Calculated properties

single-layer GeSe with the SnS-type structure, at +4% strain along the armchair axis with the other axis held, uniform polarization reversal at fixed lattice; GGA-PBEsol (remark: not checked against measurements); switching barrier: 84.87 meV per 4-atom cell
clean Ru(0001) surface, Cl atom (in Cl3W; bonded to W, and to Ru of the surface) of the adsorbed product of the step WCl4* → WCl3* + Cl* (earlier: WCl5 dissociates at its bond to Cl), adsorbed at a surface density of 0.99 × 10¹⁴ per cm²; RPBE ΔSCF on r2SCAN+rVV10 geometries (remark: not checked against measurements; the product may have lower forms); core-level Cl 2p3/2 binding-energy shift (relative to Cl bonded to H in gaseous HCl, after adding the adsorbate-free surface's work function): -3.52 eV
one N atom replacing one O atom in a-InGaZnO₄ cooled at a rate of 270 K ps⁻¹, parent site O, CN = 4: Ga 1.89 Å, Zn 2.04 Å, Zn 2.04 Å, Zn 2.10 Å, Fermi level: CBM, references: ½N₂, ½O₂; DD-PBE0 (remark: a learned potential made the glass; not checked against measurements, and a related check on crystals missed; one site in one model; may include the glass's own relaxation); formation energy (charge +1): 5.87 eV; formation energy (charge -1): 3.66 eV
gaseous BCl2(NHMe), name: dichloro(methylamino)borane; PBE0-D3(BJ)//ωB97X-D3(BJ) (remark: not checked against measurements); adiabatic ionization energy: 9.53 eV
4H-SiC, defect pair of an interstitial oxygen atom and interstitial carbon, 4H polytype, charge 0, on the C site with 4 Si at 1.88 to 1.90 Å, atom: C with 2 C at 1.52 to 1.53 Å and 2 Si at 1.72 to 2.01 Å, part of the defect; r²SCAN; Bader charge of C (ground state): -1.23 e
α-cristobalite SiO2(101) with 4.9 single silanols per nm², band of the scissor of CH2 bonded to two C (one mode per cell) at the reacting site after the step O-H* + Ru(EtCp)(dmpd) → O-Ru(EtCp)* + Hdmpd (dmpd = 2,4-dimethylpentadienyl), 1.6 nm² cell; rev-vdW-DF2 (remark: not checked against measurements; the product may have lower forms); infrared intensity (per cell, field normal to the surface): 2.1 km/mol
NH₂NH(ads) → NH₂(ads) + NH(ads) on mixed-terminated (Hf/N) HfN(100); harmonic transition-state theory on r2SCAN+rVV10//rev-vdW-DF2 (remark: the same calculation in rev-vdW-DF2 missed its lab check on barriers; the program warned about an electronic state); log10 of the forward rate constant in s⁻¹ (200 °C): 6.6; log10 of the forward rate constant in s⁻¹ (300 °C): 7.8; log10 of the forward rate constant in s⁻¹ (400 °C): 8.7; log10 of the backward rate constant in s⁻¹ (300 °C, per site at unit coverages): -7.9
gas-phase ligand exchange Ir(EtCp)(chd) + Al(CH3)3 → Ir(CH3)(chd) + Al(EtCp)(CH3)2, chd: 1,3-cyclohexadiene; r2SCAN-D4//ωB97X-D3(BJ) (remark: not checked against measurements); transition-state enthalpy at 298 K (relative to the separated reactants, singlet path, step 1 of 2): 74.8 kJ/mol